First-principles data

In experiments on unstrained SrO (NaCl structure, Fm-3m), the smallest direct gap is 5.79 eV (2 K, at X). Calculations on rock-salt strontium monoxide (+2% uniaxial strain along [001], other dimensions held) with HSE06@PBE yield a calculated direct gap E_g,dir of 5.063 eV.

Measurements on Zr (Im-3m) find a density of 6.39 g/cm³ (beta, A2, bcc, high-temperature phase, stable above 862 C, X-ray). Calculations on beta-zirconium [Im-3m] with GGA-PBEsol (remark: doubtful) yield a density of 6.980 g cm⁻³.

Calculations on ordered Sc0.75In0.25N [Pm-3m] with LDA (remark: without LO-TO splitting) yield a maximum zone-center phonon frequency (no LO-TO splitting) of 545 cm^-1.

Calculations on Sr2MnFeO6 [P4/mmm] with PW91 yield a calculated band gap of 0.0 eV.